We ran PBEsol on Si7C in Pm and found that its volume per atom is 17.2 Å3/atom. We ran PBEsol on InAl3PAs3 in Pmm2 (at 4 GPa) and found that its volume per atom is 22.3 Å3/atom. When TaHfRu6 in P4/mmm is calculated with PET-OMAD-S (machine-learned potential), the volume per atom is 14.6 Å3/atom. When ZrTa7 in P4/mmm is calculated with HSE06, the volume per atom is 18.7 Å3/atom. When W6AlSi in Pm-3 is calculated with PBEsol, the volume per atom is 14.9 Å3/atom. We ran OFR2 on Mo2P3 in P-6m2 ((0001) biaxial strain, ε = +1.5%) and found that its volume per atom is 15.8 Å3/atom. We ran LDA on Pb2HgSnSe4 in P2/m and found that its volume per atom is 25.4 Å3/atom. We ran LDA on In3AlAs3P in R3m and found that its volume per atom is 25.6 Å3/atom. When MoCuAl in I4mm is calculated with PET-OMAD-S (machine-learned potential), the volume per atom is 13.7 Å3/atom. We ran PBEsol on Cs4Cu4TeSe3 in Cm and found that its volume per atom is 36.6 Å3/atom. When CoAl2 in I4/mmm is calculated with rSCAN, the volume per atom is 12.5 Å3/atom. When Ti4Co7Ni in P2/m (at a pressure of 10 GPa) is calculated with HSE03, the volume per atom is 11.3 Å3/atom. When Ga3Al3P2Bi4 in P3m1 is calculated with optPBE-vdW, the volume per atom is 29.1 Å3/atom. When Sr2Ca2SbBiO in I4mm is calculated with r2SCAN, the volume per atom is 28.2 Å3/atom. When Sc4Au6CuAg in I4mm is calculated with HSEsol, the volume per atom is 17.5 Å3/atom. When MgZn5CdTe7 in Cm is calculated with r2SCAN, the volume per atom is 30.2 Å3/atom.